First-principles data

- K + Ag system (two neutral atoms in free space), lowest electronic state found, positive if the Ag end is positive: scalar-relativistic r2SCAN electric dipole moment μ(r = 0.25 Å) 0.18 D, electric dipole moment μ(r = 0.3 Å) -1.02 D, electric dipole moment μ(r = 0.35 Å) -1.91 D, electric dipole moment μ(r = 0.4 Å) -3.97 D, electric dipole moment μ(r = 0.45 Å) -4.24 D, electric dipole moment μ(r = 0.5 Å) -3.25 D